Computed values

At the PW91 level, ScAuF4 (R-3m) (remark: doubtful: it includes the strain energy of another functional's geometry) shows a formation energy from the elements of -2.6 eV/atom.